Computed values

NaBiHf$_2$O$_6$ (space group Imm2), -1% [001] uniaxial strain | evGW0@PBEsol | theoretical bandgap 4.3 eV
TiGe2O6 (space group P-31m) | r2SCAN+D3(BJ) | theoretical bandgap 2.6 eV
orthorhombic SiS$_2$ (space group Ibam) | PBE0 | theoretical bandgap 4.5 eV
Cd$_3$ZnS$_2$Te$_2$ (space group P3m1), at a pressure of 6 GPa | TASK | theoretical bandgap 1.5 eV